Calculated properties

ordered Mg<sub>0.6</sub>Zn<sub>0.4</sub>O [R-3m, no. 166]; PBEsol+D3(BJ) (remark: doubtful: it includes the strain energy of another functional's geometry); formation energy per atom -2.30 eV/atom
BeZn4S4Se [R3m]; DFT (PBEsol); formation energy per atom -0.81 eV/atom
Ti<sub>3</sub>VCN<sub>3</sub> [R3m, no. 160]; r2SCAN meta-GGA; formation energy per atom -1.58 eV/atom
CsNaHgS2 [I-4m2]; DFT (PBEsol); formation energy per atom -0.84 eV/atom
InGa<sub>4</sub>N<sub>2</sub>As<sub>3</sub> [R3m, no. 160]; DFT (PBEsol); formation energy per atom 0.00 eV/atom
Zr<sub>4</sub>Ta<sub>4</sub>AgAu<sub>3</sub> [I4mm, no. 107]; HSE06 hybrid DFT; formation energy per atom -0.27 eV/atom
YPt<sub>5</sub> [F-43m, no. 216]; r2SCAN meta-GGA; formation energy per atom -0.67 eV/atom
Mg<sub>2</sub>ZnCd<sub>2</sub>O<sub>5</sub> [Imm2, no. 44]; HSE06 hybrid DFT; formation energy per atom -1.77 eV/atom